| Compound | Case | Method | Shortest adsorbate-to-substrate H–Ir bond distance [angstrom] |
|---|---|---|---|
| atomic H adsorbed on Ir(111) precovered with 3.9 F per nm² | 1.03 nm² cell | rev-vdW-DF2 | 1.60 |